Rb2CaThSe4 in P2/m, Th-site La (La(Th)), substituted fraction x = 1/4; mBEEF (remark: doubtful: it includes the strain energy of another functional's geometry); substitution energy: 1.16 eV
Ir2CuZn5 in I4/mmm, Ru substituting for Ir, 1 in 8; r²SCAN+D3(BJ)-ATM+SOC (remark: doubtful: it includes the strain energy of another functional's geometry); substitution energy: 0.26 eV
Ag3PSe4 in Pmn2_1, P-site Sn (Sn(P)), substituted fraction x = 1/4; DFT-r2SCAN; substitution energy: -0.33 eV
Pb2ZrTiO6 in Cm, N substituting for O (next to 2 Zr), 1 in 18; DFT-r2SCAN; substitution energy: 5.23 eV
LaIr2SnGe in P4/nmm, Ge-site In (In(Ge)), substituted fraction x = 1/8; GAM; substitution energy: 0.98 eV
In6NP3As2 in Pm, In-site Pb (Pb(In)) (site 2 of 6), substituted fraction x = 1/12; DFT-PBEsol; substitution energy: 0.98 eV
super-Cmcm InSb, In-site W (W(In)) (site 1 of 2), substituted fraction x = 1/12; MS-PBEl (remark: doubtful: it includes the strain energy of another functional's geometry); substitution energy: 2.30 eV
AgAlS2 in Pna2_1, S-site Se (Se(S)) (site 2 of 2), substituted fraction x = 1/16; DFT-PBEsol; substitution energy: 0.42 eV
enargite-type Cu3PS4, Cu-site Sn (Sn(Cu)) (site 1 of 2), substituted fraction x = 1/12; mBEEF (remark: doubtful: it includes the strain energy of another functional's geometry); substitution energy: 2.37 eV
Nb2Pt3 in C2/m, Pt-site Au (Au(Pt)) (next to 8 Nb and 4 Pt), substituted fraction x = 1/21; DFT-HSE06; substitution energy: 1.21 eV
CaY2ZrO6 in R3, Y-site Cd (Cd(Y)) (site 2 of 2), substituted fraction x = 1/8; DFT-PBEsol; substitution energy: 8.19 eV
Pd3Ge4 in R-3m, Pd-site Co (Co(Pd)) (next to 7 Ge and 1 Pd), substituted fraction x = 1/12; BEEF-vdW (remark: doubtful: it includes the strain energy of another functional's geometry); substitution energy: 0.27 eV
Zr4SnS8 in R-3m, Zr-site Bi (Bi(Zr)) (site 1 of 2), substituted fraction x = 1/8; PET-MAD-S 1.6 (machine-learned potential); substitution energy: 3.91 eV
triclinic CuWO4, W-site Se (Se(W)), substituted fraction x = 1/4; DFT-PBEsol (remark: not the ground state); substitution energy: 6.85 eV
ZrSn4S7Se3 in P3m1, Se-site As (As(Se)) (site 1 of 3), substituted fraction x = 1/9; rVV10; substitution energy: 1.47 eV
Hf2Ni2GaBi in Fdd2, Bi-site As (As(Bi)), substituted fraction x = 1/4; PET-MAD-S 1.6 (machine-learned potential); substitution energy: -1.30 eV